Computed values

amorphous In-Zn-O with In:Zn = 1:2, In atom (bonded to 5 O; to 6 O without the defect; 2.22 Å from the defect) at an O vacancy (charge 0; the missing O was bonded to 1 In and 3 Zn; nearest metals Zn at 1.7 Å, Zn at 1.8 Å, In at 2.2 Å, Zn at 2.7 Å and In at 3.0 Å) | HSE06 on r²SCAN geometries (remark: such values missed their lab check, which had only other elements; a learned potential made the glass; it may ionize in a larger cell; includes a lasting rearrangement of the glass) | quadrupole coupling constant C_Q of ¹¹⁵In -122 MHz
a-InGaZnO (In:Ga:Zn = 4:1:1), In atom (bonded to 6 O at 2.12 to 2.41 Å), defect-free, melt-quenched sample 7 | r²SCAN with semicore states (remark: such values missed their lab check, which had only other elements; a learned potential made the glass) | quadrupole coupling constant C_Q of ¹¹⁵In 145 MHz
a-InGaZnO (In:Ga:Zn = 1:2:1), In atom (bonded to 6 O at 2.11 to 2.38 Å) (the lower in coupling of 2 such), defect-free, melt-quenched sample 7 | LAK on r²SCAN geometries (remark: such values missed their lab check, which had only other elements; a learned potential made the glass) | quadrupole coupling constant C_Q of ¹¹⁵In 138 MHz
amorphous In-Ga-Zn oxide (In:Ga:Zn = 2:1:3), In atom (bonded to 6 O at 2.11 to 2.24 Å), defect-free, quenched sample 4 | LAK on r²SCAN geometries (remark: such values missed their lab check, which had only other elements; a learned potential made the glass) | quadrupole coupling constant C_Q of ¹¹⁵In -145 MHz
amorphous In-Zn-O with In:Zn = 2:1, In atom (with a share of the trapped electrons; neighbours O at 2.13, 2.15, 2.25 and 2.25 Å; nearest metal In at 2.81 Å; 1.94 Å from the defect) at an O vacancy holding one H (charge -1; as H on metal; the missing O was bonded to 3 In and 1 Zn; nearest metals In at 1.9 Å, In at 2.1 Å, In at 2.6 Å, Zn at 2.7 Å and In at 2.9 Å) | LAK on r²SCAN geometries (remark: such values missed their lab check, which had only other elements; a learned potential made the glass; it may ionize in a larger cell; metals trap two of the electrons, and in HSE06 such forms are almost never as stable as charge +1) | quadrupole coupling constant C_Q of ¹¹⁵In -204 MHz | quadrupole asymmetry parameter η 0.74
a-InGaZnO (In:Ga:Zn = 3:2:1), In atom (bonded to 6 O; 3.94 Å from the defect) at interstitial H (charge +1; as a hydroxyl; nearest metals Ga at 2.4 Å, In at 2.6 Å, Ga at 2.7 Å, Ga at 3.1 Å and Ga at 3.2 Å) | r²SCAN (remark: such values missed their lab check, which had only other elements; a learned potential made the glass; includes a lasting rearrangement of the glass) | quadrupole coupling constant C_Q of ¹¹⁵In -143 MHz | quadrupole asymmetry parameter η 0.74
amorphous In-Ga-O with In:Ga = 2:1, In atom (bonded to 6 O; 3.74 Å from the defect) at interstitial H (charge -1; as H on metal; nearest metals Ga at 1.7 Å, In at 1.9 Å, Ga at 3.0 Å, In at 3.2 Å and In at 3.4 Å) | HSE06 on r²SCAN geometries (remark: such values missed their lab check, which had only other elements; a learned potential made the glass; the structure isn't a minimum in HSE06; usually not the lowest form at this charge; the sign means little, as η is near 1) | quadrupole coupling constant C_Q of ¹¹⁵In -240 MHz
amorphous In-Ga-O with In:Ga = 3:1, In atom (bonded to 6 O at 2.07 to 2.41 Å), defect-free, melt-quenched sample 8 | LAK on r²SCAN geometries (remark: such values missed their lab check, which had only other elements; a learned potential made the glass; the sign means little, as η is near 1) | quadrupole coupling constant C_Q of ¹¹⁵In -141 MHz
amorphous In-Zn oxide (In:Zn = 1:1), In atom (bonded to 5 O; 3.68 Å from the defect) at interstitial H (charge +1; as a hydroxyl; nearest metals In at 2.6 Å, Zn at 2.6 Å, In at 2.6 Å, In at 2.7 Å and In at 3.2 Å) | LAK on r²SCAN geometries (remark: such values missed their lab check, which had only other elements; a learned potential made the glass) | quadrupole coupling constant C_Q of ¹¹⁵In 281 MHz
a-InGaZnO (In:Ga:Zn = 3:1:1), In atom (bonded to 6 O at 2.09 to 2.34 Å), defect-free, melt-quenched sample 6 | r²SCAN with semicore states (remark: such values missed their lab check, which had only other elements; a learned potential made the glass; the sign means little, as η is near 1) | quadrupole coupling constant C_Q of ¹¹⁵In 173 MHz
amorphous In-Ga-O with In:Ga = 1:5, In atom (bonded to 6 O; 3.77 Å from the defect) at an O vacancy holding one H (charge +1; as H on metal; the missing O was bonded to 1 In and 2 Ga; nearest metals Ga at 1.9 Å, Ga at 2.1 Å, In at 2.2 Å, Ga at 3.6 Å and Ga at 3.6 Å) | LAK on r²SCAN geometries (remark: such values missed their lab check, which had only other elements; a learned potential made the glass) | quadrupole coupling constant C_Q of ¹¹⁵In 334 MHz
a-InGaZnO (In:Ga:Zn = 1:3:2), In atom (with a share of the trapped electrons; neighbours O at 2.09, 2.18, 2.38 and 2.40 Å; nearest metal Zn at 2.88 Å; 1.54 Å from the defect) at an O vacancy (charge 0; the missing O was bonded to 1 In, 1 Ga and 2 Zn; nearest metals In at 1.5 Å, Zn at 1.8 Å, Ga at 2.0 Å, Zn at 2.5 Å and Ga at 3.6 Å) | HSE06 on r²SCAN geometries (remark: such values missed their lab check, which had only other elements; a learned potential made the glass) | quadrupole coupling constant C_Q of ¹¹⁵In 316 MHz | quadrupole asymmetry parameter η 0.80
amorphous In-Ga-Zn oxide (In:Ga:Zn = 10:1:1), In atom (neighbours O at 2.09, 2.17, 2.19 and 2.22 Å; H at 1.74 Å; nearest metal In at 3.27 Å; 1.74 Å from the defect) at interstitial H (charge -1; as H on metal; nearest metals In at 1.7 Å, In at 2.0 Å, In at 3.1 Å, In at 3.5 Å and Ga at 3.7 Å) | HSE06 on r²SCAN geometries (remark: such values missed their lab check, which had only other elements; a learned potential made the glass; usually not the lowest form at this charge) | quadrupole coupling constant C_Q of ¹¹⁵In -292 MHz | quadrupole asymmetry parameter η 0.23
amorphous In-Zn-O with In:Zn = 5:1, In atom (neighbours O at 2.07, 2.10, 2.12, 2.14 and 2.19 Å; nearest metal In at 3.14 Å; 2.56 Å from the defect) at interstitial H (charge +1; as a hydroxyl; nearest metals Zn at 2.5 Å, In at 2.6 Å, In at 2.6 Å, In at 3.0 Å and Zn at 3.2 Å) | HSE06 on r²SCAN geometries (remark: such values missed their lab check, which had only other elements; a learned potential made the glass) | quadrupole coupling constant C_Q of ¹¹⁵In -231 MHz | quadrupole asymmetry parameter η 0.31
amorphous In-Ga oxide (In:Ga = 1:2), In atom (bonded to 6 O; to 5 O without the defect; 2.80 Å from the defect) at interstitial H (charge -1; as a hydroxyl; nearest metals Ga at 2.4 Å, Ga at 2.5 Å, Ga at 2.6 Å, Ga at 2.6 Å and In at 2.8 Å) | LAK on r²SCAN geometries (remark: such values missed their lab check, which had only other elements; a learned potential made the glass; metals trap two of the electrons, and in HSE06 such forms are almost never as stable as charge +1; includes a lasting rearrangement of the glass; the sign means little, as η is near 1) | quadrupole coupling constant C_Q of ¹¹⁵In -232 MHz
amorphous In2O3, In atom (with a share of the trapped electrons; neighbours O at 2.07, 2.11, 2.26 and 2.28 Å; nearest metal In at 3.14 Å; 1.95 Å from the defect) at an O vacancy (charge 0; the missing O was bonded to 4 In; nearest metals In at 2.0 Å, In at 2.2 Å, In at 2.5 Å, In at 2.5 Å and In at 3.4 Å) | r²SCAN (remark: such values missed their lab check, which had only other elements; a learned potential made the glass; it may ionize in a larger cell) | quadrupole coupling constant C_Q of ¹¹⁵In -209 MHz | quadrupole asymmetry parameter η 0.27
amorphous In-Ga-Zn oxide (In:Ga:Zn = 2:3:1), In atom (bonded to 5 O and 1 H; to 6 O without the defect; 2.13 Å from the defect) at an O vacancy holding one H (charge -1; as H on metal; the missing O was bonded to 2 In, 1 Ga and 1 Zn; nearest metals In at 2.1 Å, Zn at 2.1 Å, Ga at 2.3 Å, In at 2.9 Å and Ga at 3.4 Å) | LAK on r²SCAN geometries (remark: such values missed their lab check, which had only other elements; a learned potential made the glass; it may ionize in a larger cell; metals trap two of the electrons, and in HSE06 such forms are almost never as stable as charge +1) | quadrupole coupling constant C_Q of ¹¹⁵In 332 MHz
amorphous In-Ga-Zn oxide (In:Ga:Zn = 2:1:1), In atom (bonded to 6 O; to 7 O without the defect; 2.25 Å from the defect) at an O vacancy holding one H (charge +1; as H on metal; the missing O was bonded to 3 In and 1 Zn; nearest metals In at 2.0 Å, Zn at 2.0 Å, In at 2.3 Å, In at 2.4 Å and Ga at 3.2 Å) | LAK on r²SCAN geometries (remark: such values missed their lab check, which had only other elements; a learned potential made the glass) | quadrupole coupling constant C_Q of ¹¹⁵In 209 MHz
low-density amorphous InGaZnO4 (5.24 g/cm³), In atom (bonded to 6 O; to 7 O without the defect; 2.47 Å from the defect) at an O vacancy (charge +2; the missing O was bonded to 1 In, 1 Ga and 1 Zn; nearest metals Ga at 2.4 Å, In at 2.5 Å, Zn at 2.6 Å, Ga at 2.8 Å and Zn at 3.3 Å) | HSE06 on r²SCAN geometries (remark: such values missed their lab check, which had only other elements; a learned potential made the glass) | quadrupole coupling constant C_Q of ¹¹⁵In 250 MHz
a-InGaZnO (In:Ga:Zn = 2:1:2), In atom (bonded to 5 O; 3.11 Å from the defect) at an O vacancy holding one H (charge +1; as H on metal; the missing O was bonded to 2 Ga and 1 Zn; nearest metals Ga at 1.7 Å, Zn at 2.1 Å, Ga at 2.8 Å, Zn at 2.9 Å and In at 3.4 Å) | r²SCAN (remark: such values missed their lab check, which had only other elements; a learned potential made the glass; includes a lasting rearrangement of the glass) | quadrupole coupling constant C_Q of ¹¹⁵In -137 MHz | quadrupole asymmetry parameter η 0.26
a-InGaZnO (In:Ga:Zn = 5:1:6), In atom (bonded to 5 O at 2.08 to 2.19 Å) (the higher in coupling of 2 such), defect-free, melt-quenched sample 6 | r²SCAN with semicore states (remark: such values missed their lab check, which had only other elements; a learned potential made the glass) | quadrupole coupling constant C_Q of ¹¹⁵In 191 MHz